We ran DFT-PBE on GdNaInHg in P4/nmm and found that its density is 7.875 g/cm³, its mean distance to the nearest neighbour is 3.217 Å, its lattice constant a is 5.259 Å, its lattice constant c is 7.558 Å and its mean distance from the Gd site to its 14 nearest neighbours is 3.453 Å.
We ran DFT-PBEsol on Ca$_5$CdO$_6$ in Cm and found that its density is 3.562 g/cm³, its mean distance to the nearest neighbour is 2.265 Å, its lattice constant a is 11.66 Å, its lattice constant b is 3.944 Å, its lattice constant c is 8.286 Å and its β of the conventional cell is 90.93 °.
We ran PBE+D3(BJ) on Mo4Se5Te3 in P3m1 and found that its density is 7.542 g/cm³, its mean distance to the nearest neighbour is 2.594 Å, its lattice constant a is 3.357 Å, its lattice constant c is 26.20 Å and its mean distance from the Mo site to its 6 nearest neighbours is 2.601 Å.
We ran DFT-PBEsol on Pt2HfSi in P21/m and found that its density is 14.86 g/cm³, its mean distance to the nearest neighbour is 2.453 Å, its lattice constant a is 5.025 Å, its lattice constant b is 4.237 Å, its lattice constant c is 6.398 Å and its β of the conventional cell is 101.8 °.
We ran PBE+D3(BJ) on VSnSSe$_3$ in Pm and found that its density is 5.546 g/cm³, its mean distance to the nearest neighbour is 2.491 Å, its lattice constant a is 5.719 Å, its lattice constant b is 3.505 Å, its lattice constant c is 6.554 Å and its β of the conventional cell is 91.74 °.
We ran DFT-PBE on Cu$_7$GeSi in P3m1 and found that its density is 8.079 g/cm³, its mean distance to the nearest neighbour is 2.478 Å, its lattice constant a is 4.121 Å, its lattice constant c is 7.625 Å and its mean distance from the Cu site to its 14 nearest neighbours is 2.697 Å.
We ran DFT-PBEsol on Pd$_4$GeHf in P$\bar{6}$m2 and found that its density is 11.96 g/cm³, its mean distance to the nearest neighbour is 2.619 Å, its lattice constant a is 4.455 Å, its lattice constant c is 5.466 Å and its mean distance from the Hf site to its 11 nearest neighbours is 2.784 Å.
When SnMgS$_2$ in P4mm (P = 3 GPa) is calculated with PBE+D3(BJ), the density is 4.067 g/cm³, the mean distance to the nearest neighbour is 2.526 Å and the mean distance from the S site to its 4 nearest neighbours is 2.604 Å.
We ran DFT-PBE on Ba$_2$FeNbO$_6$ in P4/mmm (magnetic moments reversed on every other (110) plane) and found that its density is 6.292 g/cm³ and its mean distance to the nearest neighbour is 2.160 Å.
When wurtzite CuI in P63mc is calculated with DFT-PBE, the density is 5.623 g/cm³, the mean distance to the nearest neighbour is 2.632 Å, the lattice constant a is 4.290 Å, the lattice constant c is 7.058 Å and the mean distance from the I site to its 4 nearest neighbours is 2.634 Å. Experiment gives it a = 4.31 Å (wurtzite, 298 K). Experiment gives CuI (F-43m) a density of 5.63 g/cm³ (298 K).
When Ge$_2$As$_2$STe$_4$ in Cm is calculated with DFT-r2SCAN, the density is 5.510 g/cm³, the mean distance to the nearest neighbour is 2.614 Å, the lattice constant a is 12.94 Å, the lattice constant b is 5.711 Å, the lattice constant c is 9.295 Å and the β of the conventional cell is 132.7 °.
We ran DFT-PBEsol on CoPdSi4 in I41/amd and found that its density is 5.493 g/cm³, its mean distance to the nearest neighbour is 2.341 Å, its lattice constant a is 5.612 Å, its lattice constant c is 10.66 Å and its mean distance from the Pd site to its 8 nearest neighbours is 2.470 Å.
When ordered Sc$_{0.25}$Al$_{0.75}$N in P$\bar{4}$3m is calculated with DFT (LDA), the density is 3.419 g/cm³, the mean distance to the nearest neighbour is 1.914 Å, the lattice constant a is 4.454 Å and the mean distance from the Sc site to its 4 nearest neighbours is 2.028 Å.
We ran DFT-PBEsol on Cs2CuCoF6 in Fm-3m (remark: doubtful) and found that its density is 5.688 g/cm³.
We ran DFT-PBEsol on TaNbSe5 in Amm2 and found that its density is 5.762 g/cm³, its mean distance to the nearest neighbour is 2.492 Å, its lattice constant a is 4.966 Å, its lattice constant b is 5.101 Å, its lattice constant c is 15.21 Å and its mean distance from the Se site to its first shell of neighbours is 2.516 Å.
When Li$_2$CuO$_2$ in Imm2 is calculated with DFT (LDA), the density is 3.723 g/cm³ and the mean distance to the nearest neighbour is 1.907 Å. Measurements on Li2CuO2 (Immm) find a density of 3.68 g/cm³ (single crystal, X-ray diffraction).
When Y$_3$GaN$_4$ in P$\bar{4}$3m is calculated with DFT-PBE, the density is 4.901 g/cm³, the mean distance to the nearest neighbour is 2.140 Å, the lattice constant a is 5.104 Å and the mean distance from the Ga site to its 4 nearest neighbours is 2.067 Å.
We ran DFT-PBEsol on LuHgSn in F-43m and found that its density is 10.53 g/cm³, its mean distance to the nearest neighbour is 2.936 Å, its lattice constant a is 6.780 Å and its mean distance from the Hg site to its 8 nearest neighbours is 2.936 Å.
When WTiAl$_{10}$ in P312 is calculated with DFT-PBEsol, the density is 4.455 g/cm³, the mean distance to the nearest neighbour is 2.758 Å, the lattice constant a is 4.911 Å, the lattice constant c is 8.951 Å and the mean distance from the W site to its 12 nearest neighbours is 2.790 Å.
When BSb in Fmm2 is calculated with rev-vdW-DF2, the density is 4.741 g/cm³, the mean distance to the nearest neighbour is 2.150 Å, the lattice constant a is 3.746 Å, the lattice constant c is 6.447 Å and the mean distance from the Sb site to its 3 nearest neighbours is 2.156 Å.
When Pd$_2$Ga in P$\bar{6}$2m is calculated with DFT-r2SCAN, the density is 10.62 g/cm³, the mean distance to the nearest neighbour is 2.579 Å, the lattice constant a is 7.097 Å, the lattice constant c is 3.038 Å and the mean distance from the Pd site to its first shell of neighbours is 2.802 Å.
We ran DFT-PBEsol on face-centered cubic Er (uniaxially strained by +1.6% along [001]) and found that its density is 9.129 g/cm³, its mean distance to the nearest neighbour is 3.479 Å, its shortest distance from Er to its first shell of neighbours is 3.479 Å, its longest distance from Er to its first shell of neighbours is 3.517 Å and its mean transverse strain is -0.606 %. Experimentally, unstrained Er (P63/mmc) has a density of 9.04 g/cm³ (298 K, X-ray density).
We ran PBE+D3(BJ) on WRuO4 in P-6m2 and found that its density is 8.297 g/cm³, its mean distance to the nearest neighbour is 2.041 Å, its lattice constant a is 2.855 Å, its lattice constant c is 9.893 Å and its mean distance from the Ru site to its 6 nearest neighbours is 2.028 Å.
We ran DFT-PBE on Ge$_4$C in I$\bar{4}$m2 and found that its density is 5.398 g/cm³, its mean distance to the nearest neighbour is 2.271 Å, its lattice constant a is 3.742 Å, its lattice constant c is 26.58 Å and its mean distance from the C site to its 4 nearest neighbours is 2.139 Å.
When HgGaSe$_2$Br in P2/m is calculated with DFT-PBEsol, the density is 6.225 g/cm³, the mean distance to the nearest neighbour is 2.620 Å, the lattice constant a is 4.790 Å, the lattice constant b is 3.699 Å, the lattice constant c is 7.802 Å and the β of the conventional cell is 101.3 °.
When La2RuScO6 in I4/m is calculated with DFT-PBEsol, the density is 6.933 g/cm³, the mean distance to the nearest neighbour is 2.105 Å, the lattice constant a is 5.557 Å, the lattice constant c is 8.064 Å and the mean distance from the Sc site to its 6 nearest neighbours is 2.045 Å.
When Pb$_2$AlTaO$_6$ in P4/mmm is calculated with rev-vdW-DF2, the density is 9.651 g/cm³, the mean distance to the nearest neighbour is 2.094 Å, the lattice constant a is 3.967 Å, the lattice constant c is 7.855 Å and the mean distance from the Al site to its 5 nearest neighbours is 1.963 Å.
When TiGe in Fm$\bar{3}$m is calculated with DFT-PBE, the density is 5.710 g/cm³, the mean distance to the nearest neighbour is 2.597 Å, the lattice constant a is 5.194 Å and the mean distance from the Ge site to its 6 nearest neighbours is 2.597 Å. Experiment gives TiGe (orthorhombic, Pmm2) a density of 5.86 g/cm³.
We ran DFT-PBE on ScTaH2 in Pmmm and found that its density is 8.216 g/cm³, its mean distance to the nearest neighbour is 1.941 Å, its lattice constant a is 3.055 Å, its lattice constant b is 3.063 Å, its lattice constant c is 4.923 Å and its mean distance from the Ta site to its 4 nearest neighbours is 1.917 Å.
When Mn3Co2Ni in P-3m1 is calculated with DFT-PBE, the density is 7.917 g/cm³, the mean distance to the nearest neighbour is 2.486 Å, the lattice constant a is 4.070 Å, the lattice constant c is 4.991 Å and the mean distance from the Mn site to its 8 nearest neighbours is 2.494 Å.
We ran DFT-PBEsol on Ba2ZrHfO6 in Fm-3m and found that its density is 7.319 g/cm³, its mean distance to the nearest neighbour is 2.253 Å, its lattice constant a is 8.345 Å and its mean distance from the Hf site to its 6 nearest neighbours is 2.076 Å.
When Nb3Ir in Pm-3n is calculated with DFT-PBEsol, the density is 11.73 g/cm³, the mean distance to the nearest neighbour is 2.630 Å, the lattice constant a is 5.109 Å and the mean distance from the Ir site to its 12 nearest neighbours is 2.856 Å. Experimentally, Nb3Ir (Pm-3n) has a density of 11.52 g/cm³ and a = 5.131 Å (A15, 298 K).